r²SCAN predicts that Mo3Pt2N (210) in #213 has an E_vac − EF of 4.4 eV.
r²SCAN gives the (101) surface of CePt2Si2 in P4/nmm an E_vac − EF of 3.0 eV.
r²SCAN predicts that Mo2OsB2 (110) in #58 has an E_vac − EF of 4.7 eV.
r²SCAN predicts that the (101) surface of Hf2TiN2 in C2/m has an E_vac − EF of 2.6 eV.